amorphous Si3N4, surface groups: 4.3 NH2/nm² + 4.3 NH/nm², reaction MeSH → SMe* + H* (by S-H scission, opening one of the surface's Si-N bonds; MeSH = methanethiol), 1.16 nm² cell; HSE06-D3(BJ)//r2SCAN+rVV10 (remark: not checked against measurements; its edge-sharing tetrahedra may be unusually reactive; one patch of a glass that a learned potential made; the slab has a lower form); reaction energy to the adsorbed products, relative to the separated reactants: -0.56 eV
reaction BiBr3(g) + e⁻ → BiBr2⁻(g) + Br(g); CCSD(T)//ωB97X-D3(BJ) (remark: not checked against measurements); thermodynamic threshold energy at 0 K: -0.04 eV
Mo(110), with half a layer of O in threefold hollows (2×1), C atom (bonded to 3 H and Si; one of 3 alike) of intact adsorbed SiMe3(OMe), coverage 0.89 per nm²; PBEsol ΔSCF on r2SCAN+rVV10 geometries (remark: not checked against measurements; at best metastable, as a reacted form is lower); core-level C 1s binding-energy shift (relative to C bonded to 3 H and Si in gaseous SiMe3(OMe), after adding the adsorbate-free surface's work function): -0.55 eV
amorphous InGaZnO4 (cooled at 270 K/ps), O atom (bonded to 1 In, 2 Ga and 1 Zn; 2.84 Å from the defect) at an O vacancy holding one H (charge +1; as H on metal; the missing O was bonded to 2 In and 1 Ga; nearest metals Ga at 1.9 Å, In at 2.1 Å, In at 2.5 Å, Ga at 3.5 Å and In at 3.5 Å); DFT (r2SCAN) (remark: not checked against measurements; a learned potential made the glass; without the cell's charged background, about 0.2 eV higher per unit of positive charge; with the core hole its sign may differ); initial-state contribution to the O 1s binding energy shift from the average over O atoms in the defect-free film: 0.60 eV; initial-state ΔBE(O 1s) vs. the same atom without the defect: 0.02 eV